Computed values

[optB88-vdW on rev-vdW-DF2 geometries] bare monoclinic ZrO₂(1̄11) substrate, ordered monolayer of the thiol C11H22S (R-SH → RS* + H*, R = undec-10-enyl, H* on a surface anion), 4.51 molecules per square nanometre, with 2 in the computational cell (remark: this kind of calculation missed its lab check; such changes were mostly too negative; protons moved, so the layer isn't quite the equation's product): ΔΦ (vacuum level shift, no band bending) = -0.35 eV